Simulation summary

We ran MACE-MPA-0 (machine-learned potential) on Cu3In2AlO6 (space group C2/m) and found that its bulk modulus is 131 GPa.
We ran r²SCAN on a Cl atom occupying a Te lattice site (6-fold site) in a sheet of GeIn2Te4 (25% Cl) and found that its density of states within about 0.4 eV of the Fermi level is 0.394 states/eV per atom.
When a Sb atom occupying a W lattice site (site 1 of 2) in Mo2S5Se3W2 (space group P3m1) (1 in 6) is calculated with LDA (remark: doubtful), the net spin moment of the cell is 0.001 μB and the largest spin moment on one atom is 0.000 μB.
When TaWO4 (space group Pmmm) is calculated with rSCAN, the calculated band gap is 0.0 eV.
We ran LDA on a neutral vacancy on the Ge sublattice (site 1 of 2) in CGe2Si3 (space group P3m1) (24-atom cell) and found that its density of states within about 0.4 eV of the Fermi level is 0.241 states/eV per atom.
We ran r²SCAN on a Ta atom occupying a Ti lattice site in Ge2NbTi (space group Cmmm) (12.5% Ta) and found that its lattice constant a is 3.632 Å, its lattice constant b is 4.757 Å, its lattice constant c is 7.616 Å, its mean distance from the doped site to its 4 nearest neighbours is 2.621 Å and its change in volume per atom is 0.279 %.
When neutral antisite P on the Ga sublattice (next to 3 P and 1 Sb) in Al2Ga2PSb3 (space group R3m) (32-atom cell, from the pure elements) is calculated with MACE-MPA-0 (machine-learned potential), the formation energy is 1.8 eV.
We ran MACE-MPA-0 (machine-learned potential) on the As2BaCuRu (100) surface (space group I-4m2) (8.3 Å film) and found that its surface energy is 0.6 J/m2.
We ran RPBE on a sheet of ZrSe2 and found that its electron affinity is 5.0 eV.
When Ga4Al4Sb7As (space group R3m) is calculated with PET-MAD-S 1.6 (machine-learned potential), the shear modulus (Hill average) is 28.68 GPa, the Young's modulus (Hill average) is 72.72 GPa, the elastic constant C11 is 96.08 GPa, the elastic constant C12 is 33.10 GPa, the elastic constant C13 is 27.16 GPa and the elastic constant C33 is 102.5 GPa.
We ran PBE+D4 on the CaCdF4 (11-20) surface (space group R-3m) (7.6 Å film) and found that its ionization potential is 7.0 eV.
We ran MACE-MPA-0 (machine-learned potential) on a neutral vacancy on the K sublattice in potassium tantalum oxide (KTaO3) (space group Pm-3m) (40-atom cell, from the pure elements) and found that its formation energy is 3.3 eV.
When the (110) surface of Co2GaAl (space group P4/mmm) (8.0 Å film) is calculated with GGA-PBEsol, the density of states within about 0.2 eV of the Fermi level is 0.729 states/eV per atom.
We ran LDA on a neutral Ga-on-Sb antisite in CuAu-ordered Ga2AsSb (space group P-4m2) (under +2.4% of biaxial strain in the (001) plane, 32-atom cell, from the pure elements) (remark: doubtful: it includes the strain energy of another functional's geometry) and found that its formation energy is 1.4 eV.
We ran HSE06+D3(BJ) on the AlAsB2Sb2 (11-20) surface (space group P3m1) (3.8 Å film) and found that its ionization potential is 5.6 eV.
When the alpha-germanium monotelluride (11-20) surface (space group R3m) (12.7 Å film) is calculated with GGA-PBE, the calculated smallest direct gap is 0.747 eV.